Computed values

Mg$_3$O$_4$Zn (#15), Cu on the Zn site (Cu$_\text{Zn}$), 1 of 4 replaced / r²SCAN / lattice constant a 10.27 Å / lattice constant b 5.996 Å / lattice constant c 5.147 Å / mean distance from the doped site to its 6 nearest neighbours 2.128 Å / change in volume per atom -0.138 %
MnCoB2 (Pmc21), Cr substituting for Mn, 12.5% Cr / GGA-PBEsol / lattice constant a 2.980 Å / lattice constant b 3.961 Å / lattice constant c 5.298 Å / mean distance from the doped site to its 7 nearest neighbours 2.142 Å / change in volume per atom 0.067 %
wurtz-stannite AgCd$_2$GaS$_4$, Au on the Ag site (Au$_\text{Ag}$), 1 of 4 replaced / HSE / lattice constant a 8.241 Å / lattice constant b 6.928 Å / lattice constant c 6.655 Å / mean distance from the doped site to its 4 nearest neighbours 2.701 Å / change in volume per atom 0.309 %
Hf2S (P63/mmc), Nb substituting for Hf, 1 in 16 / r²SCAN / lattice constant a 3.362 Å / lattice constant c 11.70 Å / mean distance from the doped site to its 3 nearest neighbours 2.560 Å / change in volume per atom -0.839 %
Ag$_2$CoF$_7$Sc (#74), Ti on the Sc site (Ti$_\text{Sc}$), 1 of 4 replaced / r²SCAN (remark: not the ground state) / lattice constant a 7.448 Å / lattice constant b 10.52 Å / lattice constant c 7.781 Å / mean distance from the doped site to its 6 nearest neighbours 1.967 Å
BeSe$_2$Zn (#115), S on the Se site (S$_\text{Se}$), 1 of 16 replaced / r²SCAN / lattice constant a 3.799 Å / lattice constant c 5.451 Å / mean distance from the doped site to its 4 nearest neighbours 2.252 Å / change in volume per atom -0.986 %
CdHg3SeTe3 (Amm2) / r²SCAN / lattice constant a 4.574 Å / lattice constant b 9.156 Å / lattice constant c 12.94 Å
F$_8$SiSr$_2$ (#12) / HSE / lattice constant a 9.721 Å / lattice constant b 7.394 Å / lattice constant c 4.665 Å / density 3.733 g/cm³ / mean distance to the nearest neighbour 1.947 Å / mean distance from Si to its 6 nearest neighbours 1.701 Å
FeNi$_4$Pd$_2$Pt (#47), Ga on the Ni site (Ga$_\text{Ni}$) (next to 4 Ni, 4 Pd and 4 Pt), 1 of 16 replaced / GGA-PBEsol / lattice constant a 3.565 Å / lattice constant b 3.735 Å / lattice constant c 7.429 Å / mean distance from the doped site to its 12 nearest neighbours 2.658 Å / change in volume per atom 0.854 %
CoMgSc$_2$ (#123), Zr on the Sc site (Zr$_\text{Sc}$), 1 of 16 replaced / r²SCAN / lattice constant a 3.202 Å / lattice constant c 7.726 Å / mean distance from the doped site to its 4 nearest neighbours 2.684 Å / change in volume per atom 0.082 %
Cd$_5$S$_3$Se$_3$Zn (#146), As on the Se site (As$_\text{Se}$) (site 3 of 3), 1 of 12 replaced / r²SCAN / lattice constant a 7.222 Å / lattice constant c 20.67 Å / mean distance from the doped site to its 4 nearest neighbours 2.575 Å / change in volume per atom -0.069 %
GeIrV$_6$ (#200), Al on the Ge site (Al$_\text{Ge}$), 1 of 4 replaced / r²SCAN / lattice constant a 4.751 Å / mean distance from the doped site to its 12 nearest neighbours 2.672 Å / change in volume per atom 0.200 %
AlZn$_3$Zr$_4$ (#123) / r²SCAN / lattice constant a 3.124 Å / lattice constant c 15.21 Å
Al$_2$Co$_8$TiW (#156) / r²SCAN / lattice constant a 4.707 Å / lattice constant c 7.599 Å
Mg3Y3CuGe2 (P-62m) / r²SCAN / lattice constant a 7.220 Å / lattice constant c 4.283 Å
CoGe$_2$Ir (#123) / GGA-PBEsol / lattice constant a 2.900 Å / lattice constant c 6.265 Å / density 12.49 g/cm³ / mean distance to the nearest neighbour 2.546 Å / shortest distance between two atoms 2.510 Å
Al$_5$Ru$_8$Ti$_3$ (#107) / r²SCAN / lattice constant a 4.261 Å / lattice constant c 24.14 Å
O$_5$Sc$_6$ (#12), F on the O site (F$_\text{O}$) (site 3 of 3), 1 of 15 replaced / r²SCAN / lattice constant a 5.485 Å / lattice constant b 9.513 Å / lattice constant c 5.452 Å / mean distance from the doped site to its 6 nearest neighbours 2.350 Å / change in volume per atom 0.963 %
Ag$_3$Ba$_4$Ga (#25) / r²SCAN / lattice constant a 4.756 Å / lattice constant b 4.949 Å / lattice constant c 12.30 Å
AuAg3In2 (P3m1), Mg substituting for Ag (site 4 of 6), 1 in 24 / r²SCAN / lattice constant a 3.053 Å / lattice constant c 29.36 Å / mean distance from the doped site to its 12 nearest neighbours 3.024 Å / change in volume per atom 0.218 %
CaLa$_2$Mg (#123), Sr on the Ca site (Sr$_\text{Ca}$), 1 of 8 replaced / r²SCAN / lattice constant a 4.051 Å / lattice constant c 8.846 Å / mean distance from the doped site to its 14 nearest neighbours 4.008 Å / change in volume per atom 1.025 %
Ag$_2$Co$_2$Cu, (001) surface slab, thickness: approx. 11 Å, indexing: ordered cell / GGA-PBEsol / lattice constant a 2.697 Å / lattice constant b 8.901 Å / mean distance to the nearest neighbour 2.457 Å / height between the outermost atoms 9.854 Å
CsAuC2 (P4/mmm) / HSE / lattice constant a 4.843 Å / lattice constant c 5.206 Å / density 4.812 g/cm³ / mean distance to the nearest neighbour 1.984 Å / shortest distance between two atoms 1.235 Å
BaPt2 (Fd-3m), Cu substituting for Pt, 1 in 16 / r²SCAN / lattice constant a 7.982 Å / mean distance from the doped site to its 6 nearest neighbours 2.760 Å / change in volume per atom -0.286 %
Mg3Gd (Fm-3m) / GGA-PBEsol (remark: not the ground state) / lattice constant a 7.279 Å / density 3.964 g/cm³ / mean distance to the nearest neighbour 3.152 Å / shortest distance between two atoms 3.152 Å; vs observed: a = 7.31 Å (BiF3 type (D03))
CGa$_2$Ti$_6$ (#189), Ta on the Ti site (Ta$_\text{Ti}$) (14-fold site), 1 of 18 replaced / r²SCAN / lattice constant a 6.938 Å / lattice constant c 3.192 Å / mean distance from the doped site to its 2 nearest neighbours 2.287 Å / change in volume per atom 0.338 %
Au$_4$InSn$_3$Sr$_2$ (#21), Ga on the Au site (Ga$_\text{Au}$) (site 2 of 3), 1 of 12 replaced / r²SCAN / lattice constant a 6.562 Å / lattice constant b 6.572 Å / lattice constant c 11.55 Å / mean distance from the doped site to its 4 nearest neighbours 2.782 Å / change in volume per atom -0.090 %
MoNi$_2$Ti$_3$ (#123) / r²SCAN / lattice constant a 3.108 Å / lattice constant c 8.799 Å / density 6.971 g/cm³ / mean distance to the nearest neighbour 2.620 Å / shortest distance between two atoms 2.579 Å
chalcopyrite AgAlSe$_2$, In on the Ag site (In$_\text{Ag}$), 1 of 8 replaced / r²SCAN / lattice constant a 6.122 Å / lattice constant c 10.77 Å / mean distance from the doped site to its 4 nearest neighbours 2.956 Å / change in volume per atom 2.692 %
γ-InSe (R3m), Pb substituting for Se (site 2 of 2), 1 in 14 / r²SCAN+D3(BJ) / lattice constant a 4.098 Å / lattice constant c 24.70 Å / mean distance from the doped site to its 3 nearest neighbours 2.806 Å / change in volume per atom 1.291 %
Al$_3$Co$_3$Ta$_2$ (#115) / GGA-PBEsol / lattice constant a 3.728 Å / lattice constant c 7.741 Å
Al$_2$GeS (#122) / r²SCAN / lattice constant a 5.557 Å / lattice constant c 11.30 Å / density 3.019 g/cm³ / mean distance to the nearest neighbour 2.418 Å / shortest distance between two atoms 2.417 Å